Computed values

At the LDA level, CdZn2S3 (I-4m2, #119) shows a bulk elastic modulus of 80 GPa.

According to MACE-MPA-0 (machine-learned potential), Fe3PbGe2 (P-6m2, #187) has a bulk elastic modulus of 94 GPa.

At the HSE06 level, Zr2WTi3 (R-3m, #166) shows a DOS within ~0.2 eV of EF of 1.163 states/eV per atom.

According to HSE06, Ca2HfOS3 (Immm) has a density of 4.183 g/cc, a mean NN distance of 2.434 Å, an a-axis lattice constant of 3.999 Å, a b of 4.911 Å, a unit-cell edge length c of 14.99 Å and an average distance from the Ca site to its 9 nearest neighbors of 3.114 Å.